DFT results

| formula | symmetry | system | method | remark | result | measured |
|---|---|---|---|---|---|---|
| trigonal GeIr$_{3}$Si$_{2}$Ti$_{3}$ | P3, no. 143 | neutral silicon-site vacancy (next to 6 Ir and 3 Ti), pure-element reservoirs, 27-atom supercell | vdW-DF-C09 | doubtful: it includes the strain energy of another functional's geometry | ΔE$_{f}$ 2.17 eV | - |
| rhombohedral ordered W$_{0.5}$Mo$_{0.5}$N | R3, no. 146 | - | r2SCAN meta-GGA | - | formation energy per atom -0.38 eV per atom | - |
| wurtzite BeO | P63mc | (10-10) surface, 9.3 Å film | SevenNet-0 (machine-learned potential) | - | surface energy per unit area 1.22 J/m^2 | - |
| tetragonal MnNa$_{2}$Sb$_{2}$Zn | P$\bar{4}$m2, no. 115 | neutral zinc-site vacancy, simulation box of 24 atoms | DFT (PBE) | - | calculated max. energy gap near E$_{F}$ 0.261 eV; calculated energy gap between occupied and unoccupied states 0.000 eV | - |
| LiBr | - | (001) film, about 14 Å thick | HSE06@PBE | - | calculated minimum direct energy gap 6.099 eV | - |
| NiWO4 | P2/c | neutral W-on-Ni antisite, 24-atom cell | HSE06 hybrid DFT | not the ground state | calculated max. energy gap near E$_{F}$ 2.010 eV; calculated energy gap between occupied and unoccupied states 0.000 eV; net spin magnetization integrated over the cell 8 μB; largest single-site spin moment (m$_{max}$) 2.217 μB | undoped NiWO4 (wolframite, P2/c): band gap = 2.97 eV |
| orthorhombic GeSi$_{5}$ | Cmc2$_{1}$, no. 36 | neutral silicon on the germanium site, 36-atom supercell, Ge-rich conditions | r2SCAN meta-GGA | - | ΔE$_{f}$ -0.18 eV | - |
| trigonal Al$_{2}$GaP$_{3}$ (11$\bar{2}$0) | P3m1, no. 156 | 3.9 Å thick film | DFT (PBE) | - | electron affinity χ 3.78 eV | - |